When a surface O atom (bonded to 2 Hf, and to Ta of the adsorbate; 0.6 Å below the adsorbate-free surface's top heavy atom) beside the adsorbed product of the step O-H* + Ta(NMe2)5 → O-Ta(NMe2)4* + HNMe2 on hydroxyl-covered monoclinic HfO2(-111) with OH densities of 2.3 nm⁻² (terminal) and 2.3 nm⁻² (bridging) (coverage 0.76 per nm²) is calculated with PBEsol ΔSCF on r2SCAN+rVV10 geometries (remark: its lab check passed, but had no case like this; the product may have lower forms), the binding energy Eb of the oxygen 1s level with respect to the vacuum level of the surface without adsorbates (calibrated to one measured line) is 535.21 eV and the XPS chemical shift of O 1s from the substrate component is -0.14 eV.
When a surface O atom (bonded to H and Si, and to B of the adsorbate; 3.3 Å below the adsorbate-free surface's top heavy atom) beside intact adsorbed BH3 on α-cristobalite SiO2(101) surface with 2.4 OSi(CH3)3 and 2.4 OH groups per nm² (coverage 0.61 per nm²) is calculated with PBEsol ΔSCF on r2SCAN+rVV10 geometries (remark: its lab check passed, but had no case like this; one of several forms of this termination; at best metastable, as a reacted form is lower), the binding energy Eb of the oxygen 1s level with respect to the vacuum level of the surface without adsorbates (calibrated to one measured line) is 539.23 eV and the XPS chemical shift of O 1s from the substrate component is 2.01 eV.
We ran r2SCAN ΔSCF on r2SCAN+rVV10 geometries on a surface O atom (bonded to 2 Al, and to Zn of the adsorbate; 0.3 Å below the adsorbate-free surface's top heavy atom) beside intact adsorbed ZnEt2 on clean a-Al2O3 slab (coverage 0.90 per nm²) (remark: its lab check passed, but had no case like this; one small patch, and a learned potential made the glass; at best metastable, as a reacted form is lower; a bond of the surface opens) and found that its binding energy Eb of the oxygen 1s level with respect to the vacuum level of the surface without adsorbates (calibrated to one measured line) is 536.32 eV, its XPS chemical shift of O 1s from the substrate component is -0.55 eV, its initial-state term of ΔEB(O 1s) relative to the substrate line is -0.21 eV and its final-state contribution to the O 1s core-level shift relative to the substrate peak is -0.34 eV.